Computed values

In2GaAs3 [P21], neutral gallium-on-indium antisite defect (site 2 of 2), 24 atoms per supercell, pure elements as reference; r2SCAN+D4 (remark: doubtful: it includes the strain energy of another functional's geometry); ΔEf -0.02 eV
Sr2AuAg3Al4 [P-4m2], neutral Ag-on-Al antisite (site 2 of 3), 30-atom cell, from the pure elements; DFT-PBEsol; ΔEf 0.51 eV
KAlS2 [C2/c], neutral potassium-site vacancy, 32 atoms per supercell, pure elements as reference; MACE-MPA-0 (machine-learned potential); ΔEf 2.22 eV
Sr3Ag8In3 [C2/m], neutral indium-on-silver antisite defect (6-fold site), 28 atoms per supercell, pure elements as reference; hybrid DFT (HSE06) (remark: doubtful: it includes the strain energy of another functional's geometry); ΔEf -0.32 eV
ordered Zr0.5Ti0.5NbN2 [P3m1], neutral nitrogen-site vacancy (next to 3 Nb and 3 Zr), 32 atoms per supercell, pure elements as reference; hybrid DFT (HSE06) (remark: doubtful: it includes the strain energy of another functional's geometry); ΔEf 3.32 eV
cubic Laves phase YbRh2, neutral ytterbium-site vacancy, in the ytterbium-rich limit, using a cell of 24 atoms; DFT-PBEsol (remark: doubtful); ΔEf 3.81 eV
Sc3Si5 [P1], neutral silicon-site vacancy (6-fold site), in the silicon-rich limit, using a cell of 32 atoms; DFT (r2SCAN); ΔEf 1.00 eV
Y5Si3 [I4/mcm], neutral nitrogen interstitial, in the yttrium-rich limit, using a cell of 32 atoms; r2SCAN+D3(BJ); ΔEf -3.21 eV
ordered YIr2Ge0.5Si1.5 [P-4m2], neutral germanium-on-iridium antisite defect (site 2 of 3), 30 atoms per supercell, pure elements as reference; PET-OMat-S (machine-learned potential); ΔEf 2.24 eV
ordered In0.875Ga0.125Se [P3m1], neutral interstitial gallium, 48 atoms per supercell, pure elements as reference; SCAN+rVV10 (remark: doubtful: it includes the strain energy of another functional's geometry); ΔEf 1.61 eV
Sc2ZrIr9 [P4/mmm], neutral nitrogen interstitial, 24 atoms per supercell, pure elements as reference; DFT-PBEsol; ΔEf 0.64 eV
NpSbSe [P4/nmm], neutral antimony-site vacancy, 24 atoms per supercell, pure elements as reference; DFT (r2SCAN) (remark: doubtful: it includes the strain energy of another functional's geometry); ΔEf 0.84 eV
In2PBi [I-42d], neutral indium-site vacancy, 32 atoms per supercell, pure elements as reference; BEEF-vdW (remark: doubtful: it includes the strain energy of another functional's geometry); ΔEf 1.56 eV
Hf2Al2Si2C5 [R3m], neutral Si-on-Al antisite (3-fold site), 44-atom cell, from the pure elements; r2SCAN+SOC; ΔEf 1.74 eV
KHg2AlS4 [I222], neutral interstitial potassium, 32 atoms per supercell, pure elements as reference; mBEEF (remark: doubtful: it includes the strain energy of another functional's geometry); ΔEf -0.16 eV
SrYAgSTe2 [Cmcm], neutral yttrium-site vacancy, 36 atoms per supercell, pure elements as reference; MACE-MPA-0 (machine-learned potential) (remark: doubtful: the cell, or its vacuum, may be too small for this result); ΔEf 4.73 eV